gas-phase reaction Rh(CH$_{2}$CHCH$_{2}$)$_{3}$ + HI → Rh(CH$_{2}$CHCH$_{2}$)$_{2}$I + CH$_{3}$CHCH$_{2}$ by PBE0-D3(BJ)//ωB97X-D3(BJ) (remark: the same calculation in ωB97M-V missed its lab check on activation energies) => enthalpy of the singlet transition state relative to the separated reactants at 298 K 9.3 kJ mol⁻¹
wurtzite Al0.75Sc0.25N with Si on 6.25% of the cation sites and compensating vacancies on 2.08% of the cation sites, (0001) film at +3% biaxial strain, one quasi-random Al32Sc12Si3N48 cell by r2SCAN+rVV10 (remark: this method missed its lab check; functionals disagree widely) => thickness-extensional coupling factor squared, k_t² 35.2 %
a-InGaZnO$_{4}$ (low density, 5.24 g/cc), Zn atom (bonded to 4 O at 1.93 to 2.10 Å), quenched, defect-free, sample ID 7 by DFT-r2SCAN (remark: such values missed their lab check; a learned potential made the glass) => ⁶⁷Zn C_Q 20.7 MHz, electric field gradient asymmetry parameter 0.80
α-cristobalite SiO2(101) with 4.9 single silanols per nm², etch step (*O)3Ti(OH) + HCl(g) → (*O)3TiCl + H2O(g) (HCl replacing OH; Ti in place of the reacting Si atom), 1.63 nm² cell by r2SCAN+rVV10 (remark: the saddle covers only a later part of the step) => zero-point correction to the activation barrier (from the start of the path) -0.02 eV, ΔZPE (separated reactants → TS) 0.16 eV
CuAu-ordered GaAlAs$_{2}$ (space group P-4m2), Hf$_\text{Ga}$, ordered phase of the alloy by DD-RSH-CAM (remark: this method missed its lab check on levels) => ZPL energy for hole capture by the 0 charge state 1.51 eV, Franck–Condon shift for hole capture at charge 0 0.10 eV, PL peak position for radiative hole capture by the 0 charge state 1.41 eV, photoluminescence linewidth at room temperature for recombination of a valence-band hole with the defect in charge state 0 0.17 eV
peroxide state of self-trapped holes (charge +2) in amorphous In-Zn oxide with cation ratio In:Zn = 5:1, on atoms within a few Å of an O site at the top of the valence band, originally bonded to Zn at 1.97 Å, Zn at 1.99 Å, In at 2.11 Å, In at 2.28 Å by DD-PBE0 (remark: a learned potential made the glass; not checked against measurements, and a related check on crystals missed; a single hole may be bound too weakly; one site in one model) => effective U parameter (correlation energy) -0.67 eV
ferroelectric orthorhombic ZrO$_{2}$, Co$_\text{i}$ by DD-RSH-CAM (remark: a lower state may be missing; a further charge may be stable; this method missed its lab check) => lowest stable charge state -1 e
decomposition of SiI$_{2}$CH$_{2}$CHCH$_{2}$* into SiICH$_{2}$CHCH$_{2}$* and I* over Ni/Si-terminated NiSi(010) (lattice constants ordered b < a < c) by rev-vdW-DF2 (remark: this method missed its lab check) => barrier height from the adsorbed reactant to the transition state 0.19 eV
Si–Cl bond-breaking reaction between the F⁻ anion and SiH$_{3}$-Cl with water as solvent, 3 additional explicit H₂O, etchant at 1 mol L⁻¹, associative reaction path by ωB97M-V/SMD//B3LYP-D4 (remark: this method missed its lab check; no saddle was found, so a constrained structure stands in for it) => ΔG(isolated reactants → transition state 2) for cleavage of the Si–Cl bond at 25 °C -14.3 kJ mol⁻¹
cubic PtAl$_{2}$ (space group Fm-3m), substitutional Al on the Pt sublattice paired with a single Pt vacancy by RPBE (remark: the same calculation in r2SCAN missed its lab check on diffusion in compounds) => effective energy of formation of the defect at 300 °C, stoichiometric crystal 2.78 eV
originally adsorbate-free amorphous HfO$_{2}$ following an uptake of 2.5 HF per nm², in-plane supercell area: 1.20 nm2 by r2SCAN+rVV10 (remark: a rebuilt layer, which a real surface needn't reach; from a provisional projection; one patch of a glass that a learned potential made) => mean ICOHP per H-O bond, added H with 1 O neighbors -9.28 eV, ICOBI_avg (H–O) for added H with 1 H–O bonds 0.80
second transition state in the aqueous oxidation of the Si-Si bond of Si(OSiH3)2(SiH3)-SiH3 (a cluster model of silicon under its native oxide) by peracetic acid, 3 further explicit waters, etchant at 1 mol/L, multistep oxidation; at this point: Si-O forms, Si-Si breaks and O-O breaks by ωB97M-V/SMD//B3LYP-D4 => Si–Si(leaving group) Wiberg bond index 0.73, central Si atomic charge (IAO) 1.16 e, IAO-derived partial atomic charge on the Si being displaced 0.33 e
tetragonal Ti$_{2}$N (space group P4$_{2}$/mnm), vacancy-assisted aluminum migration, substitutional on the Ti site, paired with V_Ti by PBEsol on r2SCAN geometries (remark: not checked against measurements) => vacancy–solute binding energy, positive for attraction 0.27 eV
SiF$_{3}$CH$_{3}$(ads) → CH$_{3}$(ads) + SiF$_{3}$(ads) on Mo$_{3}$Si(110) with Si termination by optB88-vdW//rev-vdW-DF2 (remark: not checked against measurements) => Δ$_{r}$E for separately adsorbed species -0.22 eV
CpH adsorbed on N-terminated ε-TaN(10-11) by detailed balance with unit sticking on RPBE//rev-vdW-DF2 (remark: the same calculation in rev-vdW-DF2 missed its lab check on binding energies) => base-10 logarithm of the desorption rate constant in s⁻¹ at 200 °C 5.9, base-10 logarithm of the desorption rate constant in s⁻¹ at 300 °C 8.1, base-10 logarithm of the desorption rate constant in s⁻¹ at 400 °C 9.6
CNH adsorbate on Rh(111) by r2SCAN+rVV10//rev-vdW-DF2 (remark: the same calculation in rev-vdW-DF2 missed its lab check; the slab's lower magnetic state isn't used) => energy of formation from CH$_{4}$(g), NH$_{3}$(g) and H$_{2}$(g) 1.65 eV
pristine TiN(100), C atom (bonded to 2 O and C) of intact adsorbed EtCOOH, θ = 0.86 nm⁻² by PBEsol ΔSCF on r2SCAN+rVV10 geometries (remark: its lab check passed, but had no case like this; at best metastable, as a reacted form is lower) => C 1s core-level binding energy relative to E$_{F}$ (calibrated against one experimental peak) 287.63 eV
electron-impact ion-pair formation from gas-phase YCl$_{3}$(AsH$_{3}$) producing YCl$_{3}$⁻ and AsH$_{3}$⁺ by ωB97M-V//ωB97X-D3(BJ) (remark: not checked against measurements) => minimum energy thermochemically required for the reaction at 0 K 8.97 eV
cubic ZrN, structure optimized with r2SCAN by PBEsol + Boltzmann transport with a constant mean free path (remark: the same calculation in r2SCAN missed its lab check) => 295 K Hall concentration (unsigned, from the mean Hall coefficient) 5.06 ×10²² cm⁻³, carrier Hall mobility normalised to a mean free path of 1 nm at 295 K 1.85 cm² V⁻¹ s⁻¹
parallel bilayer of CdI2-type CaCl2 on InSe in AbbA CaB stacking, sites labeled bottom to top, uppercase for anions and lowercase for cations, strained to the same lattice parameter by DFT (LDA) (remark: not checked against measurements) => stacking energy relative to AbbA BcA -7.59 meV per unit cell, perpendicular distance between facing atomic planes of neighbouring layers 2.843 Å, potential step ΔV (upper minus lower vacuum) 64.4 mV, interlayer shear mode of rigid layers 21.2 cm-1, rigid-layer compressional mode frequency 33.5 cm-1
pristine NiAl(110), Al atom (bonded to C and 2 Cl, and to Ni of the surface) of intact adsorbed AlMeCl2, θ = 1.08 nm⁻² by r2SCAN ΔSCF on r2SCAN+rVV10 geometries (remark: its lab check passed, but had no case like this) => aluminum 2p3/2 core-electron binding energy shift (ΔCEBE) from the same level in the substrate 0.88 eV, initial-state contribution to the substrate-referenced aluminum 2p3/2 binding-energy shift 0.38 eV, final-state term of ΔE$_{B}$(Al 2p3/2) relative to the substrate peak 0.50 eV
amorphous Si$_{3}$N$_{4}$ with 4.3 F and 4.3 NH per nm², with adsorbed HCl, adsorbed as the whole molecule, 0.86 per square nanometre by r2SCAN+rVV10 (remark: one small patch, and a learned potential made the glass; the surface is metastable, as it has a lower form) => shortest H-bond distance r(H···N), adsorbate Cl-H donor 1.68 Å, largest Δd(Cl-H) on adsorption 0.079 Å
H at the Mo(110)/β-Si$_{3}$N$_{4}$(0001) coincidence interface, one impurity atom per 1.05 nm², near-coincidence match of 15:2 surface cells, in-plane rotation 19.5°, misfit accommodated by straining Si$_{3}$N$_{4}$ 3.6% and 1.5% by DFT-r2SCAN (remark: not checked against measurements; an idealized interface, with no sites tried inside the Si3N4; the fracture surfaces are metastable; may not be fully relaxed; includes a transfer of charge that parted faces wouldn't have) => free-surface segregation energy (interstitial, bulk Mo reference, solute on the Si$_{3}$N$_{4}$ fracture face, negative = binding) -2.28 eV
gas-phase dissociation Ge(OH)(dmap)⁻ (rearranged) → Ge(OH) + dmap⁻, dmap: 1-dimethylamino-2-propoxo by ωB97M-V//ωB97X-D3(BJ) (remark: not checked against measurements; the ion is at best metastable; a dipole-bound anion wouldn't show in this basis) => D(0 K) 2.33 eV